DFT results

r²SCAN+rVV10 run on HBr on clean, adsorbate-free zinc-blende ZnS(110), coverage 0.82 per nm², intact (remark: this method missed its lab check; at best metastable, as a reacted form is lower in r2SCAN+rVV10) finished: adsorption energy, negative when adsorption is favourable = -0.43 eV